compound  symmetry  theory  calculated band gap [eV]
NbCoNiAl  #216  PBEsol+DMFT  0.00